Calculated properties

| Crystal | Space group | System | Method | Remark | Result |
|---|---|---|---|---|---|
| 1T-stannic selenide | - | sheet, 3-layer slab | PBE+D3(BJ) | - | ionization energy 5.9 eV |
| NaGaSiGeO6 | C2 | - | revPBE+D3(BJ) | doubtful | hole mass (harmonic mean over directions) 3.777 m_e |
| Mg5Zn2O7 | C2/m | (001) surface, 13.2 Å film | MACE-MPA-0 (machine-learned potential) | - | surface energy 1.3 J/m2 |
| CoNi2 | - | (0001) film, thickness ≈ 12 Å, indexed as {111} in the underlying cubic cell, Pt substituted for the outermost Ni | r2SCAN | - | net magnetic moment 0.9 μB/atom |
| Nb2CN | P4/mmm | - | PBE | - | density of states within about 0.2 eV of the Fermi level 0.410 states/eV per atom; mean Fermi velocity 8.427 10⁵ m/s |
| Al2SeS | - | antimony substituting for selenium in a sheet, substituted fraction x = 1/9 | HSE06 | - | ionization energy 5.6 eV |
| Na2LiSbO4 | P-6m2 | Zn substituting for Li, under -1% of biaxial strain in the (0001) plane (on the ordered crystal's own axes), 1 in 4 | PBE+D3(BJ) | doubtful: it includes the strain energy of another functional's geometry | substitution energy -0.2 eV |
| Mo2Pt3Au3 | P4mm | - | LDA | - | density of states within about 0.4 eV of the Fermi level 1.555 states/eV per atom |
| YBi3Se4 | Pm-3m | - | MACE-MPA-0 (machine-learned potential) | doubtful: the cell and its end members may not have kept one structure | energy of mixing from BiSe and YSe in the Fm-3m structure 92.75 meV/atom |
| SiSn | Imm2 | - | PET-MAD-S 1.6 (machine-learned potential) | - | volume 27 Å³/atom |
| germanous oxide | - | sheet | PBEsol | - | lattice constant a 2.950 Å; lattice constant b 4.426 Å; mean distance to the nearest neighbour 1.947 Å; height between the outermost atoms 2.281 Å; mean distance from Ge to its 3 nearest neighbours 1.949 Å |
| ScAlN2 | R-3m | (10-10) surface, 4.4-Å-thick slab | HSE06 | - | calculated smallest direct gap 1.091 eV |